ordered GaP₀.₇₅As₀.₂₅ [Pm, #6], Si_P center (site 5 of 6), sublattice concentration 1/12 by DFT (PBEsol) => ΔE_sub 1.6 eV
cubic BaMoO₃, Ca_Mo center, sublattice concentration 1/8 by HSE06 hybrid DFT (remark: doubtful) => ΔE_sub -2.7 eV
In₂Mg₆N [P4/mmm, #123], Al_In center, sublattice concentration 1/8 by DFT-LDA (remark: doubtful: it includes the strain energy of another functional's geometry) => ΔE_sub 0.5 eV
Ca₆Mg₂Sr [P4/mmm, #123], Cd_Ca center (site 2 of 3), sublattice concentration 1/24 by r²SCAN+SOC (remark: doubtful: it includes the strain energy of another functional's geometry) => ΔE_sub -0.3 eV
Ca₂Pt₃Si₄Ti [C222, #21], Pd_Pt center (4-fold site), sublattice concentration 1/9 by HSE06 hybrid DFT => ΔE_sub 0.7 eV
ordered Sn₀.₁₈₇₅Si₀.₃₁₂₅Ge₀.₅ [P3m1, #156], In_Si center (site 1 of 5), sublattice concentration 1/15 by SOGGA11 (remark: doubtful: it includes the strain energy of another functional's geometry) => ΔE_sub 0.3 eV
AlCu₄GaScTi [P4/mmm, #123], Sn_Al center, sublattice concentration 1/4 by r²SCAN+SOC (remark: doubtful: it includes the strain energy of another functional's geometry) => ΔE_sub 0.8 eV
A15 PtTi₃, Lu_Pt center, sublattice concentration 1/8 by SCAN+rVV10 (remark: doubtful: it includes the strain energy of another functional's geometry) => ΔE_sub 5.1 eV
In3AlAs2Sb2 [C2], Zn substituting for Al, 1 in 5 by DFT-LDA => ΔE_sub 0.7 eV
GeI₂La₂, Br_I center in a sheet, sublattice concentration 1/14 by HSE06 hybrid DFT (remark: doubtful: it includes the strain energy of another functional's geometry) => ΔE_sub -0.5 eV
CuSc₂Se₄ [I4₁/amd, #141], Cl_Se center, sublattice concentration 1/16 by HSE06 hybrid DFT => ΔE_sub -1.8 eV
Si₃Y₅ [Fmmm, #69], Ga_Si center (10-fold site), sublattice concentration 1/12 by PET-OMAD-S (machine-learned potential) => ΔE_sub 0.4 eV
Al₄W [Cm, #8], Na_W center (11-fold site), sublattice concentration 1/6 by r2SCAN meta-GGA => ΔE_sub 2.7 eV
AgAuS [P2₁/m, #11], P_S center, sublattice concentration 1/12 by r²SCAN+D3(BJ) => ΔE_sub 1.0 eV
B₂Ca₃Ni₇ [C2/m, #12], Fe_Ni center (12-fold site), sublattice concentration 1/21 by DFT (PBEsol) => ΔE_sub 1.0 eV
O₈PVY₂ [I4̄m2, #119], N_O center (next to 1 P), sublattice concentration 1/24 by DFT-LDA (remark: doubtful: it includes the strain energy of another functional's geometry) => ΔE_sub 5.2 eV